Calculated properties

Within r2SCAN shifted to the HSE06 gap, In2AlP3 in I-4m2 is found to have a computed offset of the absorption onset above the band gap of 0.06 eV, a direct absorption edge (α = 10 μm⁻¹) of 3.06 eV, an absorption coefficient at 589 nm from direct transitions of 0.39 per μm and an ideal PCE at 0.5 μm absorber thickness (direct transitions only) of 18.4 %.

ZrPdPtZn in I-4m2 was studied in DFT-r2SCAN, where its number of 4d electrons per zirconium atom in filled states equals 3.2, its barycentre of the filled part of the Zr 4d band referenced to the Fermi energy equals -3.16 eV, its number of 4d electrons per palladium atom in filled states equals 9.3, its barycentre of the filled part of the Pd 4d band referenced to the Fermi energy equals -3.89 eV, its number of 5d electrons per platinum atom in filled states equals 9.0 and its barycentre of the filled part of the Pt 5d band referenced to the Fermi energy equals -4.04 eV.

LaPdAlGe2 in I-4m2 was studied in DFT-r2SCAN, where its unscreened plasma frequency equals 3.66 eV, its square root of the mean-square Fermi velocity equals 3.97 ×10⁵ m/s, its ρλ equals 16.5 ×10⁻¹⁶ Ω m², its minimum plasma frequency equals 2.92 eV, its largest principal plasma frequency equals 4.80 eV and its ρλ along the most favorable axis equals 9.54 ×10⁻¹⁶ Ω m².

Within DFT-r2SCAN, Ca2MgIr3 in P63/mmc is found to have a number of 5d electrons per iridium atom in filled states of 8.4 and a barycentre of the filled part of the Ir 5d band referenced to the Fermi energy of -2.49 eV.

Within DFT-r2SCAN, CuAlGeS4 in I-4 is found to have a computed dE_g^dir/d ln V of -3.30 eV and a bulk modulus B of 52.9 GPa.

Within DFT-r2SCAN, BaU2N4 in Fd-3m is found to have an n-type DOS effective mass of 2.0 mₑ, a Nc at 300 K of 6.9e+19 per cm³, an energy offset of the next same-spin conduction band of 0.00 eV, an absolute energy difference between the majority- and minority-spin conduction band edges of 0.37 eV, a mh* of 19 mₑ and a mh* (DOS) of 13 mₑ.

Ti3NbO8 in Cmc21 was studied in r2SCAN+U, where its Nb-site Vzz equals 2.37 ×10²¹ V/m², its Nb quadrupolar asymmetry parameter ηQ equals 0.77, its Nb quadrupolar coupling magnitude equals 18.3 MHz and its frequency of the uppermost Nb NQR line equals 2.90 MHz.

Within r2SCAN+rVV10, Ca6PtBi2 in P-62m is found to have a magnetization M of 0.1 μ_B/atom.

Within DFT-r2SCAN, La3ON2 in P-3m1 is found to have a modulus of elasticity in shear of 67.5 GPa, an E of 173 GPa, a Poisson's ratio (μ) of 0.28, a density of 7.05 g/cm3, a bulk modulus B of 129 GPa and a Ranganathan–Ostoja-Starzewski anisotropy index of 0.02.

Within DFT-r2SCAN, Ba2BiZnO5 in Cmc21 is found to have a formation energy per atom of -2.0 eV per atom.

Within r2SCAN+U, Ca4CoO6 in R-3c is found to have a modulus of elasticity in shear of 69.6 GPa, an E of 176 GPa, a Poisson's ratio (μ) of 0.26, a density of 3.95 g/cm3, a bulk modulus B of 124 GPa and a Ranganathan–Ostoja-Starzewski anisotropy index of 0.17.

Ca3Cu11 in Immm was studied in DFT-r2SCAN, where its imaginary part of the dielectric constant due to interband transitions at 0.5 eV equals 79, its imaginary part of the dielectric constant due to interband transitions at 0.75 eV equals 56, its imaginary part of the dielectric constant due to interband transitions at 1 eV equals 29, its imaginary part of the dielectric constant due to interband transitions at 1.25 eV equals 19, its imaginary part of the dielectric constant due to interband transitions at 1.5 eV equals 13 and its imaginary part of the dielectric constant due to interband transitions at 2 eV equals 8.9.